Within r2SCAN+rVV10, perovskite BaTiO3 with 2 Sr for Ba and 2 Zr for Ti in 8 formula units (one quasi-random cell, stress-free) (remark: not checked against measurements) is found to have an energy relative to 0.75 perovskite BaTiO3 + 0.25 perovskite SrZrO3 of 6.7 meV per formula unit.